Simulation summary

- Zr3N4 (Fd-3m), at 300 K: r²SCAN median mean free path of heat-carrying phonons 65 nm, thermal-conductivity-weighted median phonon group velocity 3.9 km s⁻¹, median relaxation time of heat-carrying phonons 19 ps
- Ta$_{2}$O$_{5}$ (No. 59), at 300 K: r²SCAN a-axis phonon thermal conductivity κ$_{ph}$ 10 W/(m K), lattice thermal conductivity along the b axis 4.8 W/(m K), κ$_{L}$,c 18 W/(m K); vs observed: Ta2O5 (phase not stated): thermal conductivity 0.2 W/(m K) (thin film coating, photothermal displacement)